Crystal  Symmetry  Functional  Result  lab value
cubic NiSi2(111)/hexagonal BaAgSb(0001) interface  -  r2SCAN+rVV10  d_min (film–substrate) 3.19 Å; interfacial dipole energy 2.86 eV  -
orthorhombic GeSe(001) with a tetragonal AlGaAs2(001) [zincblende (100)] overlayer  -  r2SCAN+rVV10 with HSE06 band edges  valence band offset E_v(AlGaAs2) − E_v(GeSe) 0.20 eV; conduction band offset E_c(AlGaAs2) − E_c(GeSe) 0.62 eV  -
tetragonal cadmium tin arsenide  I-42d, tetragonal  dielectric-dependent hybrid r2SCAN  computed E_g (with SOC) 0.21 eV  band gap = 0.26 eV (chalcopyrite, 0 K)
cubic calcium oxide  Fm-3m, cubic  HSE06  computed band-gap energy 5.3 eV  CaO (rocksalt, Fm-3m): band gap = 6.9 eV